{"compound": "Rb₂ClF", "space_group": "#123", "method": "SevenNet-0 (machine-learned potential)", "remark": "doubtful: the cell and its end members may not have kept one structure", "formation energy referenced to the Fm3̄m phases of RbF and RbCl [meV/atom]": 85.22}
{"compound": "Al₃BP₄", "space_group": "#215", "method": "WC", "remark": "doubtful: it includes the strain energy of another functional's geometry", "formation energy referenced to the F4̄3m phases of BP and AlP [meV/atom]": 159.3}
{"compound": "ordered ZnS₀.₅Se₀.₅", "space_group": "#156", "system": "(112̄0) slab, 5.8 Å thin film", "method": "HSE06@PBE", "computed VBM–CBM gap [eV]": 3.54}
{"compound": "Sn2GePb", "space_group": "P3m1", "method": "GGA-PBEsol", "density of states within about 0.2 eV of the Fermi energy [states/eV per atom]": 0.237, "average band velocity magnitude at EF [10⁵ m/s]": 4.080}
{"compound": "SrAs", "space_group": "P-62m", "system": "(10-10) surface, 14.3 Å film", "method": "PET-OMat-S (machine-learned potential)", "surface energy per unit area [J/m²]": 0.69}
{"compound": "ThCr2Si2-type LaNi₂As₂", "method": "GGA-PBEsol", "formation energy from the elements [eV atom⁻¹]": -0.89}
{"compound": "Sn₂Pt₂Se₃S₅", "system": "two-dimensional crystal", "method": "revPBE", "remark": "doubtful", "conduction band minimum below the vacuum level [eV]": 4.62}
{"compound": "SiGe₃N₄O₂", "space_group": "#1", "method": "LDA", "remark": "doubtful", "hole effective mass (harmonic mean over directions) [m₀]": 2.307}